Simulation summary

B₂Fe₂La₃N₃ (No. 139)
functional: OFR2
N(E) within ~0.2 eV of EF: 0.306 states/eV per atom
spin polarization around the Fermi energy: 1.91 %
maximum local spin moment: 1.830 μB

Sc₂Ni₃Zn intermetallic (No. 194), (101̄0) surface, slab thickness = 12.9 Å
functional: r2SCAN+rVV10
N(E) within ~0.2 eV of EF: 0.673 states/eV per atom

FeCoNi₂ intermetallic (No. 164), (101̄0) surface, slab thickness = 6.4 Å
functional: DFT (r2SCAN)
N(E) within ~0.2 eV of EF: 0.916 states/eV per atom
spin polarization around the Fermi energy: -70.91 %
maximum local spin moment: 3.009 μB

Y₅Ir₄In intermetallic (No. 123), (110) surface, slab thickness = 9.4 Å
functional: DFT (PBEsol)
remark: doubtful
N(E) within ~0.2 eV of EF: 0.617 states/eV per atom

lanthanum platinum copper germanide (La₂PtCuGe₄) (No. 38), (010) surface, slab thickness = 4.3 Å
functional: hybrid DFT (HSE06)
N(E) within ~0.2 eV of EF: 0.292 states/eV per atom

ScRu₂CoGa₄ intermetallic (No. 166), (112̄0) surface, slab thickness = 8.5 Å
functional: hybrid DFT (HSE06)
N(E) within ~0.2 eV of EF: 0.441 states/eV per atom

Mg₃Y₂Au₄ intermetallic (No. 164), (101̄0) surface, slab thickness = 4.1 Å
functional: DFT (r2SCAN)
N(E) within ~0.2 eV of EF: 0.521 states/eV per atom

Ta4Nb4Mo (I4/mmm)
functional: HSE12
N(E) within ~0.2 eV of EF: 0.924 states/eV per atom